Formula	Space group	Theory	Result
Cd2PCl2	No. 14	r2SCAN	average Cd Bader charge 0.91 e; average P Bader charge -0.49 e; average Cl Bader charge -0.67 e
RhCuB	Fdd2	r2SCAN	average Rh Bader charge -0.30 e; average Cu Bader charge 0.28 e; average B Bader charge 0.02 e
ScAuIn2	I4/mmm	r2SCAN	average Sc Bader charge 1.51 e; average Au Bader charge -1.11 e; average In Bader charge -0.20 e
Nb12WO33	C2	r2SCAN	average Nb Bader charge 2.91 e; average W Bader charge 3.01 e; average O Bader charge -1.15 e
ScYB4	No. 191	r2SCAN	average Y Bader charge 1.57 e; average Sc Bader charge 1.64 e; average B Bader charge -0.80 e
Mg4Pd2Ag3	P-3m1	r2SCAN	average Mg Bader charge 1.56 e; average Pd Bader charge -1.64 e; average Ag Bader charge -0.99 e
C17H16F2O2	No. 2	r2SCAN+rVV10	average C Bader charge 0.15 e; average H Bader charge 0.08 e; average O Bader charge -1.25 e; average F Bader charge -0.69 e
In2CaAs2O7	No. 155	r2SCAN	average Ca Bader charge 1.68 e; average In Bader charge 1.90 e; average As Bader charge 1.74 e; average O Bader charge -1.28 e
GaCo2FeN	No. 123	r2SCAN	average Fe Bader charge 0.60 e; average Co Bader charge 0.29 e; average Ga Bader charge 0.19 e; average N Bader charge -1.37 e
FeNiMg14O16	No. 47	r2SCAN+U	average Mg Bader charge 1.74 e; average Ni Bader charge 1.24 e; average Fe Bader charge 1.39 e; average O Bader charge -1.69 e
Al4AgLa	No. 12	r2SCAN	average La Bader charge 1.35 e; average Ag Bader charge -1.98 e; average Al Bader charge 0.16 e
C5H5Br2N3	No. 60	r2SCAN+rVV10	average C Bader charge 0.42 e; average H Bader charge 0.38 e; average N Bader charge -1.29 e; average Br Bader charge -0.08 e
Li4MnSi2O7	Cc	r2SCAN+U	average Li Bader charge 0.90 e; average Mn Bader charge 1.48 e; average Si Bader charge 3.30 e; average O Bader charge -1.67 e
Tl3Dy	No. 221	r2SCAN	average Dy Bader charge 1.46 e; average Tl Bader charge -0.49 e
In3Pd5Sr2	No. 72	r2SCAN	average Sr Bader charge 1.43 e; average Pd Bader charge -0.76 e; average In Bader charge 0.30 e
GaMn5V4	No. 123	r2SCAN	average V Bader charge 0.57 e; average Mn Bader charge -0.36 e; average Ga Bader charge -0.46 e
AgPd6Ti	No. 123	r2SCAN	average Ti Bader charge 1.61 e; average Pd Bader charge -0.29 e; average Ag Bader charge 0.11 e
sodium antimony disulfide	No. 12	r2SCAN	average Na Bader charge 0.86 e; average Sb Bader charge 1.25 e; average S Bader charge -1.06 e
C9H7NO2	No. 4	r2SCAN+rVV10	average C Bader charge 0.35 e; average H Bader charge 0.09 e; average O Bader charge -1.21 e; average N Bader charge -1.29 e
Al4IrRuNi2	No. 166	r2SCAN	average Ni Bader charge -0.97 e; average Ru Bader charge -2.98 e; average Ir Bader charge -3.38 e; average Al Bader charge 2.08 e
RhSrSi2	No. 11	r2SCAN	average Sr Bader charge 1.33 e; average Rh Bader charge -1.12 e; average Si Bader charge -0.10 e
Y2As4O9	P-1	r2SCAN	average Y Bader charge 2.32 e; average As Bader charge 1.77 e; average O Bader charge -1.30 e
PdAgBaF6	No. 1	r2SCAN	average Ag Bader charge 0.84 e; average Ba Bader charge 1.74 e; average Pd Bader charge 1.56 e; average F Bader charge -0.69 e
PtCa3Sr	No. 5	r2SCAN	average Sr Bader charge 0.95 e; average Pt Bader charge -3.17 e
C17H17N3O2	No. 2	r2SCAN+rVV10	average C Bader charge 0.13 e; average H Bader charge 0.06 e; average O Bader charge -0.50 e; average N Bader charge -0.73 e
CeAsO3	No. 11	r2SCAN+U	average Ce Bader charge 2.22 e; average As Bader charge 1.71 e; average O Bader charge -1.31 e
Cs2Ge3Br8	No. 12	r2SCAN+rVV10	average Cs Bader charge 0.85 e; average Ge Bader charge 1.02 e; average Br Bader charge -0.60 e
Al5Cu2Hf	No. 139	r2SCAN	average Hf Bader charge 0.67 e; average Cu Bader charge -1.63 e; average Al Bader charge 0.52 e
Nb3PdS6	No. 148	r2SCAN	average Pd Bader charge 0.38 e; average Nb Bader charge 1.76 e; average S Bader charge -0.94 e
GaIr5Zr2	No. 55	r2SCAN	average Zr Bader charge 1.84 e; average Ir Bader charge -0.84 e; average Ga Bader charge 0.49 e
Pt4Ca5Li4	No. 87	r2SCAN	average Li Bader charge 0.85 e; average Ca Bader charge 1.28 e; average Pt Bader charge -2.43 e
Na4Si23	Pm-3n	r2SCAN	average Na Bader charge 0.84 e; average Si Bader charge -0.15 e